Simulation summary

According to hybrid DFT (HSE06), a C dangling bond (backed by three C) near the interface of SiO2 on diamond(111) (0.9 Å into the diamond from interface 1) (remark: one site in one model; this method failed its lab check on Si and SiC) has a vertical level above valence band of diamond (charge +1 to 0) of 0.47 eV, an E_rel (q: +1 → 0, after the vertical transition) of 0.46 eV and an offset ΔQ of the potential energy minima in the configuration coordinate diagram, +1/0 of 0.6 amu^½ Å.
According to PBE0-D3(BJ)//ωB97X-D3(BJ), the gas-phase ligand exchange Ir(acac)3 + BH3 → IrH(acac)2 + BH2OC(CH3)(CHC(CH3)(O)) (acac: acetylacetonate) (remark: not checked against measurements) has a molar reaction enthalpy ΔrH at T = 298 K of -110.5 kJ mol⁻¹.
According to LC-ωPBE-D3(BJ)/SMD//B3LYP-D4, the reaction Ga(OH)₂(H₂O)-AsH₂ + CH3COOH (aq, Ga-As cleavage, GaAs cluster model) (3 additional explicit water molecules, 1 M etchant, pathway in which the metal first binds the incoming group) (remark: this method missed its lab check; the metal has fewer neighbors than in many solids, so may react far more easily than its film; the metal may hold too few waters; ωB97M-V's barriers on metals are below measured ones) has a Gibbs energy of activation at 25 °C taken as the largest increase from the reactants or any preceding minimum of 60.6 kJ mol⁻¹ and a log10 of the Eyring rate constant per bond (s⁻¹) at 25 °C and 1 M etchant of 2.2.
At the DFT (r2SCAN) level, Pb on Ba's site in tetragonal BaTiO3 in P4mm (remark: the perfect host is probably unstable at 0 K) shows a Bader charge of the Pb atom in charge state 0 of 1.43 e.
According to LAK with a full core hole on r2SCAN geometries, an O atom (neighbours Ga at 1.94 Å (which has 3 O), Zn at 2.01 Å (4 O), Ga at 2.03 Å (4 O), Ga at 2.05 Å (5 O); 2.3 Å from the defect) at an O vacancy (charge 0; the missing O was bonded to 3 Ga; nearest metals Ga at 1.5 Å, Ga at 1.6 Å, Ga at 2.1 Å, Ga at 3.6 Å and Ga at 3.7 Å) in amorphous Ga-Zn oxide (Ga:Zn = 5:1) (1 eV broadening, energy scale calibrated to ZnO's measured peak) (remark: such values missed their lab check; a learned potential made the glass) has an O K-edge onset energy (σ = 0.25 Mb) of 532.11 eV, a spectral centroid Ec of the oxygen K-edge absorption in the range 528 to 548 eV of 538.90 eV, an O K-edge XANES peak energy (peak 1 of 5) of 534.9 eV, an O K-edge absorption peak energy (2nd of 5 peaks) of 537.2 eV, an O K-edge photoabsorption peak location (no. 3 of 5) of 539.8 eV and an O K-edge XANES peak energy (peak 4 of 5) of 542.0 eV.
At the hybrid DFT (HSE06) level, Pd on Al's site in Al7BN8 in Cm (an ordered alloy, on the 4b site with 4 N neighbours at a mean 1.90 Å) (remark: less sure for a partly filled d or f shell; the host's gap may be too narrow) shows a trap level Et − Ev (+3/+2) of 0.70 eV, a trap depth Ec − Et (+3/+2) of 4.35 eV, a trap level Et − Ev (+2/0) of 1.28 eV, a trap depth Ec − Et (+2/0) of 3.76 eV, a trap level Et − Ev (0/-1) of 2.26 eV and a trap depth Ec − Et (0/-1) of 2.78 eV.
According to PBE0-D3(BJ)//ωB97X-D3(BJ), the reactant complex of the gas-phase reaction Hf(CH3CH(CH3)O)4 + SiH3NHSiH3 → Hf(CH3CH(CH3)O)3(N(SiH3)2) + CH3CH(CH3)OH (singlet; second reactant: a molecular model of an imide bridge; surface modeled: silicon nitride) (remark: not checked against measurements) has a ΔH_298 with respect to the isolated reactants of -53.9 kJ mol⁻¹.
According to ωB97X-D3(BJ), the gas-phase abstraction MoCp2Cl2 + CH3 → MoCp2Cl + CH3Cl has a reaction entropy ΔSr (298 K, 1 bar) of 4.7 J/(mol K) and a ZPE contribution to the enthalpy of reaction of 13.7 kJ mol⁻¹.
According to rev-vdW-DF2, the band of the rock of CH2 bonded to two C (mixed with the skeletal bend at Ir bonded to four C and two O; Ir-C stretch of CH bonded to two C and Ir; the 5th highest in wavenumber of 5 such; one mode per cell) at the reacting site after the step O-H* + Ir(EtCp)(cod) → O-Ir(cod)* + EtCpH (cod = 1,5-cyclooctadiene) on α-cristobalite SiO2(101) with 4.9 single silanols per nm² (1.6 nm² cell) (remark: such values missed their lab check in r2SCAN+rVV10; the product may have lower forms; less sure, as it couples to atoms that were held) has a harmonic frequency of 407 1/cm.
According to r2SCAN+rVV10, the surface formed by adsorbing HBr on bare GaAs(110) at an areal density of 4.4 nm⁻² (surface unit cell of 1.35 nm²) (remark: from a provisional projection) has an average Br–Ga ICOHP of added Br bonded to 1 Ga of -6.19 eV and an ICOBI-derived mean bond order of Br–Ga bonds formed by added Br having 1 Ga in the first coordination shell of 0.93.
At the DFT (PBEsol) level, an ordered alloy with Sc on 1 of 16 Mo sites in Mo in Im-3m (neutral Mo15Sc cell of symmetry Pm-3m) shows an average lattice parameter a referred to the host unit cell of 3.141 angstrom.
According to hybrid DFT (HSE06), Mo_Zn in ordered Mg₀.₅Zn₀.₅Se in P-4m2 (ordered alloy) has an emission FWHM at room temperature for hole capture in charge state 0 of 0.36 eV.
According to DD-r2SCAN + one-dimensional multiphonon theory with HSE06 coupling, Si_N–Mg_Si in beta-silicon nitride (3-fold Si-coordinated N site, mean distance 1.73 Å, total magnetic moment 1 μB for q = +2 and 0 μB for q = +1, metastable configuration for q = +2) (remark: depends on where the coupling is taken; such values missed their lab check badly, and real capture can be far faster) has a σp (direct multiphonon, 300 K, q = +1) of 5.3e-21 cm².
According to r2SCAN+rVV10, Pca2₁ HfO₂ with 6.25% Sn on the cation sites (+2% biaxial strain relative to the polar phase's (111) plane, lowest-energy orientation for this phase, one Hf₃₀Sn₂O₆₄ SQS cell) (remark: not checked against measurements) has a minimum pseudocubic lattice parameter of 5.053 angstrom, a median of the three pseudocubic lattice parameters of 5.076 angstrom and a largest pseudocubic lattice parameter of 5.296 angstrom.
According to r2SCAN-D4//ωB97X-D3(BJ), the gas-phase oxidative addition Rh(EtCp)(CO) + H2S → RhH(EtCp)(SH)(CO) (remark: the same calculation in ωB97M-V missed its lab check on transition metals' reaction enthalpies) has a molar reaction enthalpy ΔrH at T = 298 K of -172.1 kJ mol⁻¹.
At the DFT (r2SCAN) level, an O atom (bonded to 2 In and 2 Zn; 3.02 Å from the defect) at an O vacancy holding one H (charge +1; as H on metal; the missing O was bonded to 2 In and 2 Zn; nearest metals Zn at 2.0 Å, In at 2.1 Å, Zn at 2.1 Å, In at 2.5 Å and Zn at 2.9 Å) in amorphous InZnO_x (In/Zn = 1/2) (remark: not checked against measurements; a learned potential made the glass; without the cell's charged background, about 0.2 eV higher per unit of positive charge; with the core hole its sign may differ) shows an initial-state O 1s core-level shift (CLS) from the mean O binding energy in the defect-free film of -0.12 eV and an initial-state chemical shift of the O 1s XPS binding energy from the same atom's defect-free value of 0.03 eV.
At the r2SCAN+rVV10 level, the reaction MoO2Cl* → MoO2* + Cl* (further dissociation; following MoO2Cl2 → MoO2Cl* + Cl*; the grafted Mo is bonded to one N and one Ta of the surface) on bare cubic TaN(100), distorted (surface cell area 1.54 nm²) (remark: its electronic state is in doubt; other bonds change too; the ideal slab's distortion is peculiar to this cell; the saddle covers only a later part of the step; the saddle may be that of another motion; the starting surface has a lower form) shows a zero-point correction to the activation barrier, from the start of the path of 0.00 eV.
At the rev-vdW-DF2//r2SCAN+rVV10 level, the reaction HF(g) → F(surface) + 1/2 H2(g) on W(110) with 3.5 × 10¹⁴ F atoms/cm² adsorbed onto its 0.5 ML (2×1) phase of threefold-hollow O (surface unit cell of 1.13 nm²) (remark: r2SCAN+rVV10 missed its lab check) shows a mean energy change of the reaction on going from zero to this coverage of -1.05 eV.
According to PBE0-D3(BJ)/SMD//B3LYP-D4, Si–Si scission by HF(aq) in SiH₃-SiH₃ (Si cluster model) (no additional explicit H2O molecules, 1 mol/L etchant, direct route without an adduct) (remark: this method missed its lab check; the change with temperature is unreliable) has a log10 of the Eyring rate constant per bond (s⁻¹) at 80 °C and 1 M etchant of -15.2.
According to HSE06 ΔSCF on r2SCAN+rVV10 geometries, an F atom (bonded to Ta, and to Al of the surface) of intact adsorbed TaF5 on amorphous Al₂O₃ with a surface OH density of 7.2 nm⁻² (surface coverage 0.90 nm⁻²) (remark: not checked against measurements; one small patch, and a learned potential made the glass; the surface is metastable, as it has a lower form; a bond of the surface opens) has a F 1s CLS relative to gas-phase TaF₅ (F bonded to Ta, averaged over 5 atoms) of -2.93 eV.
At the PW6B95-D3(BJ)//ωB97X-D3(BJ) level, CoCl₂ + Zn(C₂H₅)₂ → Co(C₂H₅)Cl + Zn(C₂H₅)Cl (gas-phase ligand exchange) (remark: not checked against measurements) shows a molar reaction enthalpy ΔrH at T = 298 K of 0.9 kJ mol⁻¹.
At the DFT (PBEsol) level, rock salt ZnO with Li on 8.33% of the cation sites and B on 8.33% of the cation sites (stress-free, one quasi-random Zn40Li4B4O48 cell) (remark: the same calculation in r2SCAN+rVV10 missed its lab check) shows an energy relative to the wurtzite phase of 191.7 meV per formula unit.
At the r2SCAN on HSE06 geometries level, Mn_Ga–As_N in hexagonal gallium nitride (charge -1, spin 5/2, about C3v symmetry, nucleus: Ga with 3 N at 1.94 to 1.95 Å and 1 As at 2.25 Å, 3.84 Å from the atom with the most spin, mean of 3 alike) shows a nuclear quadrupole coupling constant (NQCC) of gallium-69 of -4.92 MHz and a local spin population from Voronoi analysis of 0.017 electrons.
According to B3LYP-D4/C-PCM, the second intermediate that forms as HF cleaves the Si–N bond of an aqueous SiF₃-N(SiH₃)₂ cluster representing silicon nitride (1 further explicit water, etchant at 1 mol/L, associative path; at this point: adduct) has a Si–N distance to the leaving group of 1.952 angstrom.